Computed values

With r2SCAN, we obtain for Sc2AsTe in #166 a surface energy γ of the lowest-energy face in its most stable termination of 0.59 J m-2 and a Φ (lowest-energy face, lowest-energy termination) of 3.47 eV.